Simulation summary

We ran r²SCAN on Au1 Ni4 V1 (F-43m, #216) and found that its cell volume per atom is 12 Å3/atom. When Co2 Ni3 Pd2 (Imm2, #44) is calculated with PET-OMat-S (machine-learned potential), the cell volume per atom is 12 Å3/atom. We ran r²SCAN on GaAlN2 (Cm) and found that its cell volume per atom is 11 Å3/atom. When S5 Se1 Sn2 V1 (Cm, #8) is calculated with rVV10, the cell volume per atom is 23 Å3/atom. When Ge3 Pb1 Si2 (C2221, #20) is calculated with PET-OMat-S (machine-learned potential), the cell volume per atom is 25 Å3/atom. We ran GGA-PBEsol on Al1 C1 Ti2 (R3m, #160) and found that its cell volume per atom is 14 Å3/atom. When S3 Sc2 Se3 Zr2 (Pm, #6) is calculated with HSE, the cell volume per atom is 23 Å3/atom. We ran GGA-PBEsol on Co1 Ga1 Mo4 S3 Se5 (Cm, #8) and found that its cell volume per atom is 19 Å3/atom. We ran GGA-PBEsol on Mo1 Pt4 W3 (Fmm2, #42) and found that its cell volume per atom is 15 Å3/atom. When Mo1 N6 Zr3 (Cmc21, #36) is calculated with r²SCAN, the cell volume per atom is 12 Å3/atom. We ran LDA on Cd2Hg4S3Se3 (Cm) and found that its cell volume per atom is 26 Å3/atom. When TiWSi (Pnma) is calculated with GGA-PBEsol, the cell volume per atom is 15 Å3/atom. We ran r²SCAN on Mg2Ni4C (I41/amd) and found that its cell volume per atom is 12 Å3/atom. We ran r²SCAN on C8 Co3 Ru1 Sc4 (I-42m, #121) and found that its cell volume per atom is 10 Å3/atom. We ran LDA on As2 S1 Te2 (R-3m, #166) and found that its cell volume per atom is 24 Å3/atom. We ran PET-MAD-S 1.6 (machine-learned potential) on In1 N1 Sc2 (P63/mmc, #194) and found that its cell volume per atom is 17 Å3/atom. When Ba2 Co5 Ge4 (C2/m, #12) is calculated with GGA-PBEsol, the cell volume per atom is 18 Å3/atom. When Ag1 O1 P1 S3 Zn1 (P1, #1) is calculated with HSE, the cell volume per atom is 21 Å3/atom. We ran GGA-PBEsol on Fe3 Mn2 Ni2 Pd3 (P4mm, #99) (remark: not the ground state) and found that its cell volume per atom is 13 Å3/atom. We ran MACE-MPA-0 (machine-learned potential) on RuAl2 (Fddd) and found that its cell volume per atom is 14 Å3/atom. We ran GGA-PBEsol on Ga3 In1 N4 (I-42m, #121) and found that its cell volume per atom is 12 Å3/atom. When Ba1 S1 Sr2 Te2 (C2/c, #15) is calculated with HSE, the cell volume per atom is 36 Å3/atom. When Sr2PdCuAs2 (P-6m2) is calculated with GGA-PBEsol, the cell volume per atom is 22 Å3/atom. When Bi1 C2 In1 Nb4 (P-6m2, #187) is calculated with GGA-PBEsol, the cell volume per atom is 16 Å3/atom.